Computed values

Cs2KRh(CN)6 in P21/c by DFT-r2SCAN -> static k value 5.2
barium calcium tungsten nitride BaCa2WN4 in Pmn21 by DFT-r2SCAN -> static k value 10.9